First-principles data

Ti4CuSi4 (C2/m); r2SCAN; ħω_p (intraband, unscreened): 2.85 eV; minimum principal-axis bare plasma energy ħω_p,min: 2.65 eV; lowest plasmon frequency: 18.44 eV; solar absorptance of an opaque sample: 46 %; luminous transmittance T_lum for a 10 nm thin film: 27 %; spectral width of the indefinite-permittivity range: 0.00 eV